Crystal  Symmetry  Case  Method  Remark  VBM depth below vacuum [eV]
ordered BeCd₀.₅Zn₀.₅Te₁.₅Se₀.₅  Cm, No. 8  (010) facet, 8.2 Å thin film  PBEsol  -  5.53
FeOCl  Pmmn  sheet, 1 layer  r²SCAN  not the ground state  6.96
t-HfO₂  -  (100) facet, 8.8 Å thin film  HSE06@PBE  -  6.22
scheelite-type CaMoO₄  -  (001) facet, 11.6 Å thin film  PBEsol  -  7.51
zincblende GaBi  F4̄3m, No. 216  (110) facet, 4.6 Å thin film  PBE+D3(BJ)  -  4.43
Cu2CdTiS4  I-42m  (100) surface, 5.4 Å film  r²SCAN  -  6.12
chalcopyrite MgSnAs₂  -  (110) facet, 6.5 Å thin film  revPBE+D3(BJ)  -  5.01
MoS₂  -  sheet, in-plane strain εxx = εyy = +1.5%  PW91  -  5.94